{"compound": "C4H10ClNO3", "space_group": "P21", "method": "hybrid DFT (HSE06)", "theoretical direct gap Eg^dir [eV]": 6.83, "theoretical band gap with SOC [eV]": 6.81}
{"compound": "K2Ag4Se3", "space_group": "C2/m", "method": "hybrid DFT (HSE06)", "theoretical direct gap Eg^dir [eV]": 0.64, "theoretical band gap with SOC [eV]": 0.62, "theoretical minimum vertical band gap in the presence of SOC [eV]": 0.62}
{"compound": "CrAt3", "space_group": "R-3", "method": "r²SCAN+rVV10", "theoretical direct gap Eg^dir [eV]": 1.04, "theoretical band gap with SOC [eV]": 0.00}
{"compound": "CsCeBr4", "space_group": "Cmcm", "method": "hybrid DFT (HSE06)", "theoretical direct gap Eg^dir [eV]": 4.70}
{"compound": "TlFe3(SO4)2(OH)6", "space_group": "R-3m", "method": "hybrid DFT (HSE06)", "theoretical direct gap Eg^dir [eV]": 2.75, "theoretical band gap with SOC [eV]": 2.71}
{"compound": "Na2Ca2OsO6", "space_group": "C2/m", "method": "hybrid DFT (HSE06)", "theoretical direct gap Eg^dir [eV]": 1.63}
{"compound": "Sr2CuPuS5", "space_group": "Cmc21", "method": "DFT (r2SCAN)", "theoretical direct gap Eg^dir [eV]": 0.14, "theoretical band gap with SOC [eV]": 0.05}
{"compound": "Ce2(CN2)NBr", "space_group": "Cmmm", "method": "hybrid DFT (HSE06)", "theoretical direct gap Eg^dir [eV]": 1.99}
{"compound": "Fr3CoH6", "space_group": "Fm-3m", "method": "DFT (r2SCAN)", "theoretical direct gap Eg^dir [eV]": 2.15, "theoretical band gap with SOC [eV]": 2.13, "theoretical minimum vertical band gap in the presence of SOC [eV]": 2.13}
{"compound": "Ga3Am(BO3)4", "space_group": "C2", "method": "hybrid DFT (HSE06)", "theoretical direct gap Eg^dir [eV]": 3.60}
{"compound": "Ce2AcUS8", "space_group": "Pmmm", "method": "DFT (r2SCAN)", "theoretical direct gap Eg^dir [eV]": 0.51, "theoretical band gap with SOC [eV]": 0.30}
{"compound": "Rb4Sb2S5", "space_group": "Cm", "method": "hybrid DFT (HSE06)", "theoretical direct gap Eg^dir [eV]": 3.09, "theoretical band gap with SOC [eV]": 2.97, "theoretical minimum vertical band gap in the presence of SOC [eV]": 3.06}